We ran HSE06+rVV10 on r2SCAN+rVV10 geometries on one K atom on free-standing monolayer 1H-MoS2 with a vacancy of one Mo and all its six S neighbours (where it lands, in a periodic sheet of 74 atoms) and found that its E_HOMO vs. vacuum level on the side with the atom is -5.55 eV and its lowest unoccupied eigenvalue aligned to the electrostatic vacuum potential on the atom's side is -4.80 eV.

We ran r2SCAN+rVV10 on one W atom on free-standing pristine monolayer GaSe (where it lands, in a periodic sheet of 64 atoms) and found that its E_HOMO vs. vacuum level on the side with the atom is -4.60 eV and its lowest unoccupied eigenvalue aligned to the electrostatic vacuum potential on the atom's side is -3.62 eV.

We ran r2SCAN+rVV10 on one Pt atom on free-standing monolayer GaS with one S vacancy in the upper face (where it lands from above, in a periodic sheet of 63 atoms) and found that its E_HOMO vs. vacuum level on the side with the atom is -6.39 eV and its lowest unoccupied eigenvalue aligned to the electrostatic vacuum potential on the atom's side is -3.65 eV.

We ran HSE06+rVV10 on r2SCAN+rVV10 geometries on one Ir atom on free-standing monolayer 1H-WS2 with one W vacancy (where it lands, in a periodic sheet of 80 atoms) and found that its E_HOMO vs. vacuum level on the side with the atom is -5.60 eV and its lowest unoccupied eigenvalue aligned to the electrostatic vacuum potential on the atom's side is -4.58 eV.

When one Au atom on free-standing monolayer h-BN with a divacancy (where it lands, in a periodic sheet of 70 atoms) is calculated with r2SCAN+rVV10, the E_HOMO vs. vacuum level on the side with the atom is -5.71 eV and the lowest unoccupied eigenvalue aligned to the electrostatic vacuum potential on the atom's side is -5.22 eV.

We ran HSE06+rVV10 on r2SCAN+rVV10 geometries on single Ta atom on free-standing ML 1H-WS₂ with a pair of nearest-neighbour vacant S columns (where it lands, in a periodic sheet of 77 atoms) and found that its E_HOMO vs. vacuum level on the side with the atom is -5.18 eV and its lowest unoccupied eigenvalue aligned to the electrostatic vacuum potential on the atom's side is -4.38 eV.

When single Y adatom on a defect-free, free-standing h-BN monolayer (where it lands, in a periodic sheet of 72 atoms) is calculated with r2SCAN+rVV10, the E_HOMO vs. vacuum level on the side with the atom is -3.21 eV and the lowest unoccupied eigenvalue aligned to the electrostatic vacuum potential on the atom's side is -2.05 eV.

We ran r2SCAN+rVV10 on one Al adatom on 4% biaxially tensile-strained free-standing monolayer 1H-MoS₂ with two S vacancies, one on each face, as near as they can be (where it lands, in a periodic sheet of 79 atoms) and found that its E_HOMO vs. vacuum level on the side with the atom is -5.70 eV and its lowest unoccupied eigenvalue aligned to the electrostatic vacuum potential on the atom's side is -5.33 eV.

We ran HSE06+rVV10 on r2SCAN+rVV10 geometries on Mo adatom on freestanding pristine 1H-WSe₂ monolayer, biaxially stretched by 6% (where it lands, in a periodic sheet of 81 atoms) (remark: the spin state depends on the k-mesh) and found that its E_HOMO vs. vacuum level on the side with the atom is -4.53 eV and its lowest unoccupied eigenvalue aligned to the electrostatic vacuum potential on the atom's side is -4.19 eV.

We ran HSE06+rVV10 on r2SCAN+rVV10 geometries on one Ca atom on free-standing pristine monolayer 1T-HfSe2 (where it lands, in a periodic sheet of 48 atoms) (remark: the spin state depends on the k-mesh) and found that its E_HOMO vs. vacuum level on the side with the atom is -4.02 eV and its lowest unoccupied eigenvalue aligned to the electrostatic vacuum potential on the atom's side is -3.78 eV.

We ran r2SCAN+rVV10 on one Fe atom on free-standing pristine monolayer h-BN (where it lands, in a periodic sheet of 72 atoms) and found that its E_HOMO vs. vacuum level on the side with the atom is -3.92 eV and its lowest unoccupied eigenvalue aligned to the electrostatic vacuum potential on the atom's side is -2.40 eV.

When one In atom on free-standing monolayer 1H-WSe2 with one W vacancy (where it lands from above, in a periodic sheet of 80 atoms) is calculated with r2SCAN+rVV10, the E_HOMO vs. vacuum level on the side with the atom is -4.87 eV and the lowest unoccupied eigenvalue aligned to the electrostatic vacuum potential on the atom's side is -4.49 eV.